Calculated properties

| crystal | symmetry | method | result |
|---|---|---|---|
| orthorhombic Cs₂KPtO₂ | Pnnm, No. 58 | r²SCAN+rVV10 | electron mass (along a) 3.1 m_e; electron mass (along b) 3.2 m_e; electron mass (along c) 8.3 m_e |
| tetragonal CaGe₂P₂ | P4₂mc, No. 105 | r2SCAN | electron mass (in the ab plane) 0.30 m_e; electron mass (along c) 3.0 m_e |
| trigonal HgInUBr₆ | P-31c, No. 163 | r²SCAN+U | electron mass (in the ab plane) 13 m_e; electron mass (along c) 29 m_e |
| Li2PbNiO4 | Imma | r²SCAN+U | electron mass (along b) 0.43 m_e; electron mass (along a) 0.46 m_e; electron mass (along c) 0.48 m_e |
| orthorhombic HoWB₄ | Pbam, No. 55 | r2SCAN | electron mass (along c) 0.38 m_e; electron mass (along a) 0.49 m_e; electron mass (along b) 0.77 m_e |
| orthorhombic YMnInSe₃ | Cmcm, No. 63 | r²SCAN+rVV10 | electron mass (along c) 1.1 m_e; electron mass (along b) 2.5 m_e; electron mass (along a) 3.1 m_e |
| Ag2HgGeTe3S | Cm | r²SCAN+rVV10 | electron mass (along b) 0.096 m_e; electron mass (at 15° from the normal to the ab plane) 0.16 m_e; electron mass (at 15° from a) 0.24 m_e |
| Ti2RhIrAs2 | Pm | r2SCAN | electron mass (along [10−1]) 0.69 m_e; electron mass (across that direction) 0.68 m_e |
| rhombohedral Mg₂(BO₃)F | R-3c, No. 167 | r2SCAN | electron mass (in the ab plane) 0.65 m_e; electron mass (along c) 0.57 m_e |
| Rb3RuH7 | Fmm2 | r2SCAN | electron mass (along b) 0.44 m_e; electron mass (along c) 1.5 m_e; electron mass (along a) 2.0 m_e |
| triclinic C₁₀H₁₀AgN₃O₅ | P-1, No. 2 | r²SCAN+rVV10 | electron mass (at 18° from c) 1.6 m_e; electron mass (at 13° from the normal to the bc plane) 2.1 m_e; electron mass (at 8° from b) 4.6 m_e |
| NaLiZnF4 | Cmcm | r2SCAN | electron mass (along c) 0.62 m_e; electron mass (along b) 0.65 m_e; electron mass (along a) 0.67 m_e |
| Na2TlFeO4 | P2/m | r²SCAN+U | electron mass (at 4° from a) 0.29 m_e; electron mass (along b) 0.37 m_e; electron mass (at 4° from the normal to the ab plane) 0.57 m_e |
| triclinic RbCu₂ThCl₈ | P-1, No. 2 | r²SCAN+rVV10 | electron mass (at 12° from [101]) 8.8 m_e; electron mass (at 26° from [10−1]) 37 m_e |
| orthorhombic NdAuO₃ | Pbcm, No. 57 | r2SCAN | electron mass (along c) 1.1 m_e; electron mass (along a) 8.1 m_e; electron mass (along b) 9.0 m_e |
| monoclinic Ba₃Mn₂Ge₄O₁₄ | C2, No. 5 | r²SCAN+U | electron mass (at 10° from c) 2.2 m_e; electron mass (along b) 2.3 m_e; electron mass (at 10° from the normal to the bc plane) 7.4 m_e |